First-principles data

r²SCAN+U and PBEsol+U gives SnV4S8 in F-43m, No. 216 a highest thickness-shear piezoelectric coupling K² of 0.2 %, a thin-film piezo coefficient e31f (max.) of 0.15 C/m² and a maximum energy harvesting figure of merit of 0.19 GPa.

r2SCAN gives InGaS3 in P61, No. 169 a highest thickness-shear piezoelectric coupling K² of 0.1 %, a thin-film piezo coefficient e31f (max.) of 0.06 C/m² and a maximum energy harvesting figure of merit of 0.04 GPa.